First-principles data

* Be2Ni3Si3 (space group R3m): DFT (r2SCAN) electrical resistivity due to phonon scattering at 300 K in the direction of highest conductivity, calculated with r²SCAN 8.43 uOhm cm, r2SCAN electrical resistivity anisotropy ratio (max/min) 1.54, phonon-limited resistivity at 77 K from the Ziman formula (r2SCAN) 0.80 uOhm cm, phonon-limited temperature coefficient of resistivity α (r2SCAN, 300 K) 0.424 % per K, Drude relaxation time at 300 K (r2SCAN) 14.6 fs, intraband plasma energy at the r2SCAN level 5.92 eV
* Ba4F7SbTe2 (space group P3m1): HSE06+D3 calculated electronic band gap 1.54 eV
* BaC8Na (space group P3m1): r²SCAN+rVV10 crystal density 3.06 g/cc, E_coh 6.51 eV per atom, density of states at the Fermi level 0.173 per eV per atom
* Pd2Si2Tm (space group I4/mmm): DFT (r2SCAN) (remark: 4f moments left out) net spin moment 0.00 Bohr magnetons per atom
* Br6CrCsMn (space group F-43m): r²SCAN+U+rVV10 highest magnetic moment on any atom 4.48 μB, μ_0M_s 0.33 T, energy advantage of parallel spin alignment over the best alternative arrangement 30 meV per magnetic atom
* B1 cesium bromide: r²SCAN+rVV10 average volume per atom 47.1 A^3/atom
* NaLi3Pd2H6 (space group Pmm2): DFT (r2SCAN) crystal density 3.64 g/cc, ΔE vs. competing phases 31 meV per atom, E_coh 2.70 eV per atom, density of states at the Fermi level 0.13 per eV per atom
* AgNbO3 (silver niobate) (space group Ima2): DFT (r2SCAN) crystal density 6.74 g/cc, E_coh 5.64 eV per atom; vs experiment: AgNbO3 (perovskite type): density = 6.782 g/cm³ (X-ray cell volume)